Calculations on a (11-20) slab of NiPtBi2 (P-3m1) (10.7 Å thick film) with r²SCAN yield a surface energy of 0.75 J/m².
With r²SCAN, we obtain for a neutral arsenic vacancy (3-fold site) in AlB5P4As2 (P3m1) (36 atoms per supercell) a mean outward shift of the defect site's first shell of neighbours of 0.053 Å and a largest shift of a host atom of 2.667 Å.
Calculations on a (100)-cut slab of TaGa2Al (~11 Å slab cut parallel to {110} of the tetragonal parent structure, with Cd occupying the outermost Al sites) with HSE yield a work function of 3.95 eV.
With HSE, we obtain for a (110) slab of Zr2AuAg (P4mm) (7.4 Å thick film) a work function of 4.17 eV.
With r²SCAN, we obtain for the (100) surface of BaIn3Bi (I4mm) (4.9 Å film) (remark: doubtful: the cells may differ in a second way, such as a distortion that only some of them made, so their differences needn't come from the stated change) a density of states within about 0.2 eV of the Fermi level of 0.334 states/eV per atom.
Calculations on a (100) slab of MgLaZnIn2 (I-4m2) (9.0 Å thick film) with r2SCAN+rVV10 yield a work function of 3.28 eV.
With GGA-PBEsol, we obtain for a neutral oxygen vacancy (3-fold site) in KLa2TaO6 (R3) (supercell size: 30 atoms, reference: pure elements) (remark: doubtful: the cells may differ in a second way, such as a distortion that only some of them made, so their differences needn't come from the stated change) a formation energy of 6.26 eV.
Calculations on Ga4TeSe3 (P63mc) with optB88-vdW (remark: doubtful: it includes the strain energy of another functional's geometry) yield a formation energy of -0.52 eV per atom.